Y₂ScO₃N (R3m, #160) was studied in HSE06, where its computed energy gap equals 3.66 eV.
Ra₂SiO₄ (C2/c, #15) was studied in r²SCAN, where its V/N equals 18.3 Å^3/atom.
Within r²SCAN, AlNbO₃ (P321, #150) is found to have a theoretical density of 5.35 g cm⁻³, an E_compound − E_competing phases of 118 meV per atom and a cohesive energy (E_coh) of 6.54 eV per atom.
Within HSE06 fit to orders, Monte Carlo, Ni₂V₂O₇ (C2/c, #15) (transition: Néel) is found to have a Néel temperature from HSE06 energy mapping of 18 K.
YCu₄Sn (F4̄3m, #216) was studied in r²SCAN, where its theoretical density equals 8.16 g cm⁻³, its E_compound − E_competing phases equals 142 meV per atom, its cohesive energy (E_coh) equals 4.02 eV per atom and its DOS(EF) equals 0.58 per eV per atom.
ZrSe₄ (P4/nbm, #125) was studied in r²SCAN+rVV10, where its theoretical density equals 5.65 g cm⁻³, its E_compound − E_competing phases equals 74 meV per atom and its cohesive energy (E_coh) equals 4.28 eV per atom.
The (103) face of Al₂SbAs (I4̄2d, #122) was studied in r²SCAN, where its surface energy σ equals 0.88 J m⁻².
Within PBEsol, Ta₄PtC₃ (P6₃/mmc, #194) is found to have a theoretical density of 15.89 g cm⁻³, an E_compound − E_competing phases of 46 meV per atom and a DOS(EF) of 0.36 per eV per atom.
Within r²SCAN+rVV10, HfP2Se7 (Fdd2) is found to have a theoretical density of 4.36 g cm⁻³, an E_compound − E_competing phases of 44 meV per atom and a cohesive energy (E_coh) of 3.74 eV per atom.
Within r²SCAN+rVV10, Sc₄FePd₃Sb₄ (P4̄3m, #215) is found to have a V/N of 20.7 Å^3/atom.
Within r²SCAN+rVV10, Pa₂SbTe (P6₃/mmc, #194) is found to have a highest magnetic moment on any atom of 1.04 Bohr magnetons, a magnetisation μ0M of 0.00 T, a magnitude of the spin polarization at the Fermi level of 0.00 % and an E(lowest non-FM order) − E(FM) of -13.9 meV per magnetic atom.
TmSc₃O₆ (P2₁/m, #11) was studied in r²SCAN, where its V/N equals 11.6 Å^3/atom.
SrCdSn (P6₃mc, #186) (start: HSE06) was studied in G₀W₀@HSE06 with spin-orbit coupling, where its energy margin of the topological classification (G0W0) equals 0.19 eV, its signed inversion gap at the G0W0 level (negative when bands are inverted) equals -0.19 eV and its lasting inversion energy from one-shot GW equals -0.19 eV.
Ba6Nb3Mo4O21 (R-3) was studied in r²SCAN, where its theoretical density equals 6.51 g cm⁻³, its E_compound − E_competing phases equals 26 meV per atom and its cohesive energy (E_coh) equals 6.18 eV per atom.
Within HSE06, ErScO3 (Pnma) (remark: 4f levels left out) is found to have a computed minimum direct band gap of 6.46 eV.
Sc₆Ni₁₂Cu₆Ga₁₄Ge (Pmm2, #25) was studied in r²SCAN, where its net spin moment equals 0.00 μ_B/atom.
TiCN2 (P2/c) was studied in r²SCAN, where its V/N equals 10.1 Å^3/atom.
Within r²SCAN, Sc₁₂Ti₃Fe₅Ni₃Be (R3m, #160) is found to have a computed energy gap of 0.00 eV.
Fe₂Se₃ (P3̄m1, #164) was studied in r²SCAN, where its theoretical density equals 5.51 g cm⁻³, its cohesive energy (E_coh) equals 3.69 eV per atom and its DOS(EF) equals 0.40 per eV per atom.
PO2 (P21/m) was studied in r²SCAN+rVV10, where its incompressibility equals 38 GPa.
Within r²SCAN+rVV10, Ru₂IrO₇ (P2₁/c, #14) is found to have a V/N of 10.6 Å^3/atom.
Within r²SCAN, ScNb2N3 (C2/m) (no spin) is found to have a theoretical density of 6.42 g cm⁻³, a cohesive energy (E_coh) of 6.72 eV per atom and a DOS(EF) of 0.278 per eV per atom.
Mn₂GeSe₅ (R3̄m, #166) was studied in r²SCAN+rVV10, where its V/N equals 21.3 Å^3/atom.
BaOsO₃ (Pm3̄m, #221) was studied in r²SCAN, where its theoretical density equals 9.55 g cm⁻³, its E_compound − E_competing phases equals 96 meV per atom, its cohesive energy (E_coh) equals 5.64 eV per atom and its DOS(EF) equals 0.20 per eV per atom.
Within r²SCAN+U, Hf2TiO5 (Pca21) is found to have a V/N of 11.8 Å^3/atom.
Within r²SCAN+rVV10, Bi (P3̄m1, #164) is found to have a net spin moment of 0.00 μ_B/atom.
Within DFT (HSE06), VS (P6₃/mmc, #194) is found to have an energy gap Eg of the HSE06 starting point for one-shot GW of 2.70 eV.
Within r²SCAN, the (211) face of NbV₄CrAu₂ (P4̄m2, #115) is found to have a surface energy σ of 2.27 J m⁻².
Within r²SCAN, the (21-1) surface of Ca2TiReO6 (P21/c) is found to have a surface energy σ of 1.47 J m⁻².
Nb₃Mn₂Ge (I4₁/amd, #141) (double counting: fixed, bands: r2scan, kelvin: 600) was studied in r²SCAN+DMFT at 600 K with a fixed double counting, paramagnetic, where its computed paramagnetic-phase band gap from dynamical mean-field theory equals 0.0 eV, its DFT+DMFT mass enhancement factor equals 1.40, its γ_DMFT per f.u. equals 19.1 mJ/(mol K²), its maximum persistent local moment μ_loc (one Cartesian component, paramagnetic DMFT) equals 0.50 Bohr magnetons and its largest single-axis instantaneous local moment from dynamical mean-field theory equals 2.08 Bohr magnetons.
Within r²SCAN+D4, As₄Te₆ (I4̄, #82) is found to have a theoretical density of 5.13 g cm⁻³. Measurements on As4Te6 (C2/m) find a density of 6 g/cm³ (300 K).
Hf₂SiN₄ (Pnma, #62) was studied in PET-MAD, harmonic, on a structure that the potential relaxed and DFT didn't, where its minimum optical mode frequency at Γ from a machine-learning force field (MLFF, imaginary modes negative) equals 49 cm^-1, its ML-potential frequency of the top Gamma-point phonon excluding the LO shift equals 931 cm^-1, its minimum phonon frequency over cell-doubling q-points with a machine-learned interatomic potential (negative values denote imaginary frequencies) equals 50 cm^-1, its most negative phonon frequency (MLIP, 0 if no imaginary modes) equals 0 cm^-1, its maximum phonon frequency (machine-learning potential) equals 991 cm^-1 and its first moment of the normalised phonon DOS from a machine-learned potential equals 437 cm^-1.